Formula & Symmetry & Method & V/N [A^3/atom] \\
\hline
tetragonal HgRuBa$_{2}$N & P4/mmm, #123 & HSE06 & 25.8 \\